GaP (gallium phosphide), Ti(Ga), net spin 0 μB at charge +1 and 1 μB at charge 0; DD-r2SCAN (remark: such values missed their lab check); emission width at 0 K (electron capture at charge +1) 0.16 eV; emission width at 0 K (hole capture at charge 0) 0.16 eV
diamond cubic Si in Fd-3m, Bi on Si's site next to Te on Si's site, net spin 0 μB at charge +3 and 1 μB at charge +2; HISS (remark: one charge is never the lowest (negative U); the pair isn't bound at some charges; such values missed their lab check); emission width at 0 K (electron capture at charge +3) 0.09 eV
C in Fd-3m, Mg on C's site next to interstitial H, net spin 2 μB at charge +1 and 1 μB at charge 0; HISS (remark: such values missed their lab check); emission width at 0 K (electron capture at charge +1) 0.29 eV; emission width at 0 K (hole capture at charge 0) 0.16 eV
rutile titanium dioxide in P4₂/mnm, #136, W(Ti), net spin 0 μB at charge +2 and 1 μB at charge +1; HSE06 (remark: depends on the cell's size; the host also self-traps holes; such values missed their lab check); emission width at 0 K (hole capture at charge +1) 0.48 eV
GaN (gallium nitride), Taᵢ, net spin 0 μB at charge +5 and 1 μB at charge +4; r2SCAN (remark: the same atoms are lower as another defect; an unsure charge correction; such values missed their lab check); emission width at 0 K (electron capture at charge +5) 0.40 eV
HfO2 in Pca21, W on Hf's site, net spin 1 μB at charge -5 and 0 μB at charge -6; HSE06 (remark: one charge is never the lowest (negative U); the same atoms are lower as another defect; an unsure charge correction; such values missed their lab check); emission width at 0 K (hole capture at charge -6) 0.41 eV
ZnTe (zinc telluride), Ge(Zn), net spin 1 μB at charge +1 and 0 μB at charge 0; r2SCAN (remark: such values missed their lab check); emission width at 0 K (electron capture at charge +1) 0.15 eV; emission width at 0 K (hole capture at charge 0) 0.13 eV
Ge (germanium), Pd(Ge), net spin 1 μB at charge +1 and 0 μB at charge 0; HISS (remark: the spin is unsure; such values missed their lab check); emission width at 0 K (electron capture at charge +1) 0.09 eV